With EV93, we obtain for Ba1 S4 Sr1 Ti1 (P2_1/m, no. 11) a computed smallest direct gap of 2.459 eV. Calculations on Cd1 Hg1 S4 Zn2 (I-42m, no. 121) with HSE06 yield a computed smallest direct gap of 2.028 eV. With HISS, we obtain for chalcopyrite silver selenogallate (I-42d, no. 122) a computed smallest direct gap of 1.829 eV. In the lab, it shows a band gap of 1.83 eV (chalcopyrite, 300 K). With PBEsol+U, we obtain for Mg3 O4 Zn1 (R-3m, no. 166) ([0001] axis strained by -1.5%, remaining dimensions unchanged) a computed smallest direct gap of 3.927 eV. With r²SCAN, we obtain for K2 Se4 Tl1 V1 (I-42m, no. 121) (uniaxial strain ∥ [001]: +1%) a computed smallest direct gap of 1.463 eV. With M06-SX, we obtain for Ag1 K1 Po1 (P4/nmm, no. 129) a computed smallest direct gap of 0.738 eV. With PBE0, we obtain for Al1 Ga2 N4 Sc1 (P-4m2, no. 115) (under biaxial strain of -3% in the (110) plane) a computed smallest direct gap of 4.619 eV. With LDA (VWN), we obtain for Cd1 Mg1 O4 Zn2 (Cmmm, no. 65) a computed smallest direct gap of 0.892 eV. With optB88-vdW, we obtain for Ga1 K2 Lu1 O4 (P2/m, no. 10) a computed smallest direct gap of 2.178 eV. With PBEsol, we obtain for F3 Na3 O3 Te1 (R3, no. 146) a computed smallest direct gap of 2.620 eV. Calculations on Al1 In1 Se3 Te1 Zn1 (P1, no. 1) with HSE06 yield a computed smallest direct gap of 2.144 eV. With HSE06+D3, we obtain for AgBS2 (C2/c) (-3% biaxial strain in the (001) plane) a computed smallest direct gap of 2.953 eV, an E(ε) − E(0) of 10.78 meV atom⁻¹ and an average of the two in-plane principal stresses (tension taken as positive) of -2.916 GPa. Calculations on dimagnesium tricarbide (C2/m, no. 12) (under biaxial strain of +3% in the (100) plane) with HSE06 yield a computed smallest direct gap of 2.636 eV, an E(ε) − E(0) of 7.738 meV atom⁻¹ and an average of the two in-plane principal stresses (tension taken as positive) of 3.600 GPa. With DD-RSH-CAM, we obtain for ZrGeC2 (P3m1) (on the lattice of ZrSiC2) a computed smallest direct gap of 1.660 eV. Calculations on As1 Ru1 Te1 (P2_1/c, no. 14) (shear strain of +1.8% between the [100] and [010] directions) with RS-DDH yield a computed smallest direct gap of 1.587 eV. With HSE06, we obtain for Ir1 K1 O2 (P6_3/mmc, no. 194) a computed smallest direct gap of 3.624 eV. With r²SCAN, we obtain for K1 Rh1 Se2 (R3m, no. 160) a computed smallest direct gap of 1.211 eV. With evGW@r2SCAN, we obtain for F (P63/m) a computed smallest direct gap of 14.21 eV. With r2SCANh, we obtain for Cu3 Sc3 Se8 Si1 (P-4, no. 81) a computed smallest direct gap of 2.311 eV. Calculations on Cl2 Cs1 Cu1 (P4/nmm, no. 129) with PBEsol yield a computed smallest direct gap of 1.776 eV. With M06-SX, we obtain for Cd2 Mg1 O6 W1 (R3, no. 146) a computed smallest direct gap of 4.626 eV. Calculations on zircon-type hafnium(IV) silicate (under biaxial strain of -1% in the (100) plane) with PBEsol yield a computed smallest direct gap of 5.801 eV. Calculations on La1 O6 Pb1 Sb1 (P312, no. 149) with HSE06 yield a computed smallest direct gap of 3.806 eV. Calculations on sodium yttrium oxide (P6_3/mmc, no. 194) ([11-20] axis strained by +2%, remaining dimensions unchanged) with DSH yield a computed smallest direct gap of 7.130 eV.